| Formula | Space group | Functional | V/N [Å3/atom] |
|---|---|---|---|
| SnNiIn | F-43m | OFR2 | 19.3 |